First-principles data

With r2SCAN+U, we obtain for CoLaMnO7Sr2 (Cm) a product of resistivity and electron mean free path along the least favourable axis of 715 ×10⁻¹⁶ Ω m² and a charge-current spin polarization P_j of 100 %.
With r2SCAN meta-GGA, we obtain for KO7P2Yb (P21/c) a G of 25.0 GPa, a Young's modulus (Y) of 61.4 GPa, a transverse contraction ratio of 0.23, a ρ_calc of 3.82 g/cc, a bulk modulus B of 35.6 GPa and a universal anisotropy of 2.5.